| Formula | Space group | Method | Compression modulus [GPa] |
|---|---|---|---|
| Mg1 O12 W4 | P1 | r²SCAN+U | 108 |